| crystal | theory | remark | result |
|---|---|---|---|
| amorphous Al45Y24Si19Hf12 oxynitride with 19% N | r2SCAN+rVV10 | a learned potential made the glass | mass per unit volume 4.498 g cm⁻³; tensile modulus 134 GPa; average cation coordination 4.94; average distance between bonded atoms 1.995 Å; energy of formation -3.00 eV atom⁻¹ |
| amorphous Al<sub>0.5</sub>La<sub>0.31</sub>Ti<sub>0.19</sub>O<sub>1.595</sub> | r2SCAN with HSE06's shift | a learned potential made the glass | calculated Tauc gap 4.70 eV; n at 633 nm 1.912 |
| amorphous Ge<sub>0.07</sub>W<sub>0.05</sub>Te<sub>0.88</sub>O<sub>2.05</sub> | r2SCAN with HSE06's shift | a learned potential made the glass | calculated Tauc gap 3.60 eV; n at 633 nm 2.161 |
| amorphous In64Sn36 oxide | r2SCAN | a learned potential made the glass | ε(0) 15.0 |